Formula, Space group, Case, Theory, Remark, Conduction-band effective mass [m₀]
monoclinic AlB₇N₈, "Cm, monoclinic", at 1 GPa, PBE+D3(BJ), doubtful, 1.08
hexagonal La₂O₂S, "P3̄m1, trigonal", -, DFT-PBE, doubtful, 1.01
tetragonal KLaZr₂O₆, "I4̄2m, tetragonal", +4.5% equibiaxial strain in (100), DFT-PBE, -, 1.34
orthorhombic PbTiO₃, "Amm2, orthorhombic", -, DFT-PBE, -, 0.97